Computed values

With SevenNet-0 (machine-learned potential), we obtain for NiGaO3 in P63/mmc (-0.5% biaxial strain in the (11-20) plane) a minimum optical phonon frequency ω$_{min}$ at the Γ point (imaginary modes negative) of 62.79 cm⁻¹.
With MACE-MPA-0 (machine-learned potential), we obtain for InGaN$_2$ in Cm a minimum optical phonon frequency ω$_{min}$ at the Γ point (imaginary modes negative) of 84.05 cm⁻¹.
With GGA-PBEsol, we obtain for Nb2MoAu in P4/mmm a minimum optical phonon frequency ω$_{min}$ at the Γ point (imaginary modes negative) of 112.5 cm⁻¹.
With GGA-PBEsol, we obtain for Nb$_4$CuIn in I422 a minimum optical phonon frequency ω$_{min}$ at the Γ point (imaginary modes negative) of 73.79 cm⁻¹.
Calculations on TiAl3-type Pd3In in I4/mmm (+1.5% uniaxial strain along [110]) with GGA-PBEsol yield a minimum optical phonon frequency ω$_{min}$ at the Γ point (imaginary modes negative) of 137.7 cm⁻¹.
Calculations on Hg$_3$ZnTe$_4$ in Pm (-3.6% [100] uniaxial strain) with PET-MAD-S 1.6+D3(BJ) (machine-learned potential) yield a minimum optical phonon frequency ω$_{min}$ at the Γ point (imaginary modes negative) of 16.31 cm⁻¹.
Calculations on HgGa$_2$S$_2$Se$_2$ in C2 (+3% [100]/[010] shear strain) with GGA-PBEsol yield a minimum optical phonon frequency ω$_{min}$ at the Γ point (imaginary modes negative) of 48.85 cm⁻¹.
With GGA-PBEsol, we obtain for Sc$_2$GeSe in P6$_3$/mmc (cell parameters taken from Sc$_2$GeTe) a minimum optical phonon frequency ω$_{min}$ at the Γ point (imaginary modes negative) of 61.95 cm⁻¹.
With DFT-LDA, we obtain for ZrVI$_6$ in P-31m (remark: not the ground state) a minimum optical phonon frequency ω$_{min}$ at the Γ point (imaginary modes negative) of 45.52 cm⁻¹.
Calculations on KTlS$_2$ in P-6m2 with PET-OMat-S (machine-learned potential) yield a minimum optical phonon frequency ω$_{min}$ at the Γ point (imaginary modes negative) of 55.21 cm⁻¹.
Calculations on MgCd2ZnSe4 in Pm (at 1 GPa) with GGA-PBEsol yield a minimum optical phonon frequency ω$_{min}$ at the Γ point (imaginary modes negative) of 29.74 cm⁻¹.
With SevenNet-l3i5 (machine-learned potential), we obtain for CsNaPbF6 in P312 a minimum optical phonon frequency ω$_{min}$ at the Γ point (imaginary modes negative) of 49.89 cm⁻¹.
Calculations on RuPt in P4/mmm with DFT-LDA yield a minimum optical phonon frequency ω$_{min}$ at the Γ point (imaginary modes negative) of 165.7 cm⁻¹.
With PET-OMat-S (machine-learned potential), we obtain for HgAl$_2$SeTe$_3$ in P1 a minimum optical phonon frequency ω$_{min}$ at the Γ point (imaginary modes negative) of 37.96 cm⁻¹.
With rVV10, we obtain for Sr$_3$Bi$_2$Se$_6$ in R-3m (-1.5% [1-100] uniaxial strain) a minimum optical phonon frequency ω$_{min}$ at the Γ point (imaginary modes negative) of 23.88 cm⁻¹.
With HSE06 hybrid DFT, we obtain for MgZnSSe in P4/mmm a minimum optical phonon frequency ω$_{min}$ at the Γ point (imaginary modes negative) of -100.3 cm⁻¹.
Calculations on CsTlLi2Sn2S4 in Cm with MACE-MPA-0 (machine-learned potential) yield a minimum optical phonon frequency ω$_{min}$ at the Γ point (imaginary modes negative) of 15.73 cm⁻¹.
Calculations on MnFeB$_2$ in Imm2 with r2SCAN meta-GGA yield a minimum optical phonon frequency ω$_{min}$ at the Γ point (imaginary modes negative) of 270.0 cm⁻¹.
Calculations on FrGaO$_2$ in I-42d with r2SCAN+D3(BJ)-ATM yield a minimum optical phonon frequency ω$_{min}$ at the Γ point (imaginary modes negative) of 55.32 cm⁻¹, a direction-averaged optical dielectric constant of 3.529, a mean long-wavelength refractive index of 1.879 and a birefringence n$_∥$ − n$_⊥$ relative to the optic axis of -0.011.
With MACE-MPA-0 (machine-learned potential), we obtain for SrCaS$_2$ in R-3m a minimum optical phonon frequency ω$_{min}$ at the Γ point (imaginary modes negative) of 119.0 cm⁻¹.
Calculations on FrLaO2 in P63/mmc (on the lattice of FrYO2) with r2SCAN+D3(BJ)-ATM yield a minimum optical phonon frequency ω$_{min}$ at the Γ point (imaginary modes negative) of 39.48 cm⁻¹, a direction-averaged optical dielectric constant of 4.256, a mean long-wavelength refractive index of 2.063 and a birefringence n$_∥$ − n$_⊥$ relative to the optic axis of -0.078.
With GGA-PBEsol, we obtain for Ba3Mn2O5 in Immm (on the lattice of Ba3Cu2O5) a minimum optical phonon frequency ω$_{min}$ at the Γ point (imaginary modes negative) of 72.93 cm⁻¹.
Calculations on SiGe$_9$ in I-4m2 (-1.6% [110] uniaxial strain) with PET-OMAD-S (machine-learned potential) yield a minimum optical phonon frequency ω$_{min}$ at the Γ point (imaginary modes negative) of 59.33 cm⁻¹.
With PBE0, we obtain for CuAgCoBr$_4$ in I-4 (+3% [110] uniaxial strain) a minimum optical phonon frequency ω$_{min}$ at the Γ point (imaginary modes negative) of 36.00 cm⁻¹.